Simulation summary

At the r²SCAN+rVV10 level, a neutral vacancy on the copper sublattice (V_Cu) in Au₅Cu [P-62m] (Cu-rich limit, 36-atom supercell) shows an E_form of 0.64 eV. At the PBEsol+DMFT level, CaZrMn₄Si₄ [P4/mmm] shows a largest paramagnetic-state d-shell local moment at long times of 1.884 μB and a largest unscreened (instantaneous) d-shell local moment of 2.555 μB. According to PET-OMAD-S (machine-learned potential), Pd7Au2 [C2/m] has a formation enthalpy of -0.04 eV atom⁻¹. According to TASK, P substituting for Te (site 2 of 3) in Sb4Se3Te3 [Cm] (1 in 9) has a computed maximum gap around the Fermi energy of 0.427 eV and a computed highest occupied to lowest unoccupied eigenvalue gap of 0.000 eV. Experiment gives undoped Sb2Se1.5Te1.5 (alloy) an optical gap of 0.09 eV (optical properties). According to r²SCAN+rVV10, Li₁₂Nb₄PO₁₃ [P1] (remark: doubtful) has a maximum local spin moment of 0.154 μB. According to r2SCAN meta-GGA, nickel-site iron (Fe_Ni) (4-fold site) in Ca₂RhNi₃Sb₄ [C222] (1 out of 9) has a substitution energy E_sub of 0.53 eV. At the MACE-MPA-0 (machine-learned potential) level, MnIrCoPb [Imm2] shows an isotropic aggregate VP of 4.101 km/s, a polycrystalline shear wave velocity of 1.675 km/s and a Debye temperature ΘD from the average sound velocity of 225.3 K. According to vdW-DF2, YHf₃N₄ [P6₃/mmc] has an electronic density of states near the Fermi level (within about 0.4 eV) of 0.285 states/eV per atom.